Computed values

We ran r2SCAN+rVV10 on C₄H₁₂Br₄CuN₂ in C2/c, No. 15 and found that its elastic tensor component C46 is 1.0 GPa. When Zn₂Au₂MgCa in P3̄m1, No. 164 is calculated with DFT-r2SCAN, the elastic tensor component C11 is 146 GPa, the elastic tensor component C12 is 74.7 GPa, the elastic tensor component C13 is 42.0 GPa, the elastic tensor component C33 is 70.5 GPa, the elastic tensor component C44 is 24.1 GPa and the elastic tensor component C14 is 0.8 GPa. When PtIr₃Mg₂Ge₄ in P4̄m2, No. 115 is calculated with DFT-r2SCAN, the elastic tensor component C11 is 175 GPa, the elastic tensor component C12 is 140 GPa, the elastic tensor component C13 is 128 GPa, the elastic tensor component C33 is 269 GPa, the elastic tensor component C44 is 28.3 GPa and the elastic tensor component C66 is 65.9 GPa. We ran DFT-r2SCAN on Zn₂Ge in Fm3̄m, No. 225 and found that its elastic tensor component C11 is 93.9 GPa, its elastic tensor component C12 is 64.7 GPa and its elastic tensor component C44 is 32.4 GPa. We ran DFT-r2SCAN on Ca4Zn3 in R-3m and found that its elastic tensor component C11 is 54.1 GPa, its elastic tensor component C12 is 19.5 GPa, its elastic tensor component C13 is 14.2 GPa, its elastic tensor component C33 is 53.7 GPa, its elastic tensor component C44 is 17.0 GPa and its elastic tensor component C14 is 1.0 GPa. We ran DFT-r2SCAN on LiSbF₆ in R3̄, No. 148 and found that its elastic tensor component C11 is 37.4 GPa, its elastic tensor component C12 is -5.1 GPa, its elastic tensor component C13 is 15.2 GPa, its elastic tensor component C33 is 62.8 GPa, its elastic tensor component C44 is 25.4 GPa and its elastic tensor component C14 is -7.1 GPa. When Ti₃Bi₂La₂O₁₂ in Fmm2, No. 42 is calculated with DFT-r2SCAN, the elastic tensor component C11 is 247 GPa, the elastic tensor component C12 is 61.2 GPa, the elastic tensor component C13 is 40.0 GPa, the elastic tensor component C22 is 136 GPa, the elastic tensor component C23 is 52.2 GPa and the elastic tensor component C33 is 228 GPa. We ran DFT-r2SCAN on In₁₁Sb₃O₂₄ in P1, No. 1 and found that its elastic tensor component C24 is -4.0 GPa, its elastic tensor component C25 is -4.3 GPa, its elastic tensor component C26 is 10.1 GPa, its elastic tensor component C34 is -7.4 GPa, its elastic tensor component C35 is 16.5 GPa and its elastic tensor component C36 is -7.3 GPa. We ran r2SCAN+rVV10 on C₉H₄OF₄ in P1, No. 1 and found that its elastic tensor component C44 is 10.6 GPa, its elastic tensor component C55 is 6.8 GPa, its elastic tensor component C66 is 9.4 GPa, its elastic tensor component C14 is -1.7 GPa, its elastic tensor component C15 is -1.2 GPa and its elastic tensor component C16 is 1.2 GPa. We ran r2SCAN+rVV10 on C₁₂H₁₀Cl₂NNaO₅ in P1̄, No. 2 and found that its elastic tensor component C24 is -0.4 GPa, its elastic tensor component C25 is 2.6 GPa, its elastic tensor component C26 is -7.2 GPa, its elastic tensor component C34 is 0.2 GPa, its elastic tensor component C35 is 6.0 GPa and its elastic tensor component C36 is -3.0 GPa. When VNbS₄ in Cmm2, No. 35 is calculated with r2SCAN+rVV10 (remark: elastically unstable), the elastic tensor component C44 is -6.3 GPa, the elastic tensor component C55 is 60.8 GPa and the elastic tensor component C66 is 19.3 GPa. We ran DFT-r2SCAN on IrCo in Pnma, No. 62 and found that its elastic tensor component C11 is 485 GPa, its elastic tensor component C12 is 172 GPa, its elastic tensor component C13 is 182 GPa, its elastic tensor component C22 is 489 GPa, its elastic tensor component C23 is 174 GPa and its elastic tensor component C33 is 389 GPa. We ran r2SCAN+rVV10 on C₂₈H₂₂Cd₃O₂₀P₄ in P1̄, No. 2 and found that its elastic tensor component C44 is 22.9 GPa, its elastic tensor component C55 is 10.6 GPa, its elastic tensor component C66 is 8.7 GPa, its elastic tensor component C14 is 2.0 GPa, its elastic tensor component C15 is -1.6 GPa and its elastic tensor component C16 is 0.7 GPa. We ran DFT-r2SCAN on AuSc₂Si₃ in Fmmm, No. 69 and found that its elastic tensor component C11 is 139 GPa, its elastic tensor component C12 is 51.5 GPa, its elastic tensor component C13 is 51.5 GPa, its elastic tensor component C22 is 250 GPa, its elastic tensor component C23 is 127 GPa and its elastic tensor component C33 is 251 GPa. When Sc₅Cu₅O₁₃ in P1, No. 1 is calculated with DFT-r2SCAN, the elastic tensor component C24 is -28.2 GPa, the elastic tensor component C25 is 3.3 GPa, the elastic tensor component C26 is -4.2 GPa, the elastic tensor component C34 is 1.9 GPa, the elastic tensor component C35 is 6.7 GPa and the elastic tensor component C36 is -9.3 GPa. We ran DFT-r2SCAN on Ga₂RuTi₂ in P4/mbm, No. 127 and found that its elastic tensor component C11 is 282 GPa, its elastic tensor component C12 is 137 GPa, its elastic tensor component C13 is 108 GPa, its elastic tensor component C33 is 210 GPa, its elastic tensor component C44 is 132 GPa and its elastic tensor component C66 is 114 GPa. When PtSm₂BaO₅ in P4/mbm, No. 127 is calculated with DFT-r2SCAN, the elastic tensor component C11 is 214 GPa, the elastic tensor component C12 is 114 GPa, the elastic tensor component C13 is 91.2 GPa, the elastic tensor component C33 is 272 GPa, the elastic tensor component C44 is 52.6 GPa and the elastic tensor component C66 is 78.8 GPa. When AuRh₃La₆ in P2₁/m, No. 11 is calculated with DFT-r2SCAN, the elastic tensor component C46 is -0.5 GPa. We ran DFT-r2SCAN on CaSrO₂ in I4₁/amd, No. 141 and found that its elastic tensor component C11 is 200 GPa, its elastic tensor component C12 is 52.3 GPa, its elastic tensor component C13 is 54.8 GPa, its elastic tensor component C33 is 210 GPa, its elastic tensor component C44 is 64.5 GPa and its elastic tensor component C66 is 63.2 GPa. When Ca3Al2Ge4 in C2/m is calculated with DFT-r2SCAN, the elastic tensor component C44 is 31.9 GPa, the elastic tensor component C55 is 43.0 GPa, the elastic tensor component C66 is 43.3 GPa, the elastic tensor component C15 is 1.4 GPa, the elastic tensor component C25 is -7.3 GPa and the elastic tensor component C35 is -1.2 GPa. When AlAg₂F₅ in Immm, No. 71 is calculated with DFT-r2SCAN, the elastic tensor component C44 is 10.8 GPa, the elastic tensor component C55 is 15.7 GPa and the elastic tensor component C66 is 27.6 GPa. We ran DFT-r2SCAN on CuIr₂B in Cmcm, No. 63 and found that its elastic tensor component C44 is 121 GPa, its elastic tensor component C55 is 102 GPa and its elastic tensor component C66 is 122 GPa. We ran r2SCAN+rVV10 on ZrP₂S₇ in Fddd, No. 70 and found that its elastic tensor component C44 is 18.6 GPa, its elastic tensor component C55 is 12.7 GPa and its elastic tensor component C66 is 11.7 GPa. We ran DFT-r2SCAN on ZnY₂ in I4/mmm, No. 139 and found that its elastic tensor component C11 is 97.1 GPa, its elastic tensor component C12 is 28.1 GPa, its elastic tensor component C13 is 36.8 GPa, its elastic tensor component C33 is 80.0 GPa, its elastic tensor component C44 is 45.3 GPa and its elastic tensor component C66 is 33.9 GPa.